Formula, System, Method, Remark, Result
tungsten vacancy near the interface of amorphous HfO2 on monolayer WSe2, "distance 3.2 Å from interface 1 into the WSe2 monolayer, site bonded to 6 Se atoms", HSE06+D3(BJ), one site in one model; the carrier is trapped on other atoms nearby; the defect moves or rebonds away from this site; this method missed its lab check, "isotropic HFCC (183W) of the atom with the largest spin population, charge state +1 -30.4 MHz"
near-interface W_Ga in an a-HfO2/a-InGa3Zn2O8 stack, "d = 0.9 Å from interface 2 into a-InGa3Zn2O8, local coordination 4 × O", DFT-HSE06, one site in one model; this method missed its lab check, "isotropic HFCC (183W) of the atom with the largest spin population, charge state 0 -56.9 MHz"
W on Hf's site near the interface of monoclinic HfO2(001) on amorphous SiO2, "distance from interface 2 into m-HfO2: 1.1 Å, site bonded to 7 oxygen atoms", DFT-HSE06, one site in one model; this method missed its lab check, "isotropic HFCC (183W) of the atom with the largest spin population, charge state 0 -151.7 MHz"
W on Ga's site with added H near the interface of amorphous Al2O3 on β-Ga2O3(-201), "interface 1, 0.3 Å deep in β-Ga2O3", DFT-HSE06, one site in one model; this method missed its lab check, "isotropic HFCC (183W) of the atom with the largest spin population, charge state 0 -111.0 MHz"